DFT results

Q: What does ωB97X-D3(BJ) give for the precursor complex for gas-phase protolysis, Zr(N(CH<sub>3</sub>)<sub>2</sub>)4 + CH<sub>3</sub>OH → Zr(N(CH<sub>3</sub>)<sub>2</sub>)3(CH<sub>3</sub>O) + HN(CH<sub>3</sub>)<sub>2</sub> (singlet spin state)?
A: The Zr-N distance (bond that the reaction breaks) is 2.08 Å, the Zr-N Mayer bond order (bond that the reaction breaks) is 0.83, the H-O distance (bond that the reaction breaks) is 0.97 Å, the H-O Mayer bond order (bond that the reaction breaks) is 0.93, the Zr-O distance (bond that the reaction forms) is 2.46 Å and the Zr-O Mayer bond order (bond that the reaction forms) is 0.27.